K₂N₂O₃S₃ in Pm, no. 6 by revPBE => enthalpy of formation -0.55 eV/atom
RuMnCoSi in F-43m by MACE-MPA-0 (machine-learned potential) => enthalpy of formation -0.42 eV/atom
In₂BPSb₂ in C2/m, no. 12 by PBE => enthalpy of formation 0.23 eV/atom
SiSI2 in C2/m by PBE (remark: doubtful: it includes the strain energy of another functional's geometry) => enthalpy of formation -0.04 eV/atom
AgCu₅I₆ in Pm, no. 6, +1.5% uniaxial strain along [010], other dimensions held by GFN1-xTB (tight binding) => electron band mass 0.20 m₀
anatase titanium dioxide, +1% uniaxial strain along [001] by HSE06 => calculated Eg^dir 3.992 eV [observed: unstrained TiO2 (anatase, I41/amd): smallest direct gap 3.5 eV]
TiMnSi₂ in P2₁, no. 4 by PBEsol => cell volume per atom 12.9 Å^3/atom
HfZrTiO₆ in Imm2, no. 44 by MACE-MPA-0 (machine-learned potential) => wavenumber of the lowest-lying optical phonon at the Brillouin zone centre (negative if imaginary) -133.5 cm^-1
YGaAl₂N₄ in P4̄2m, no. 111 by r2SCAN => wavenumber of the lowest-lying optical phonon at the Brillouin zone centre (negative if imaginary) 169.9 cm^-1
Cd₂ZnSeTe₂ in P3m1, no. 156 by revPBE+D3(BJ) (remark: without LO-TO splitting) => maximum zone-center phonon frequency (no LO-TO splitting) 237 cm^-1
β-NiZn in Pm3̄m, no. 221 by PBE => density of states within about 0.2 eV of the Fermi energy 0.578 states/eV per atom, mean Fermi speed 4.813 10⁵ m/s
CdMnVO₄ in Cmcm, no. 63 by PBE+U => enthalpy of formation -1.98 eV/atom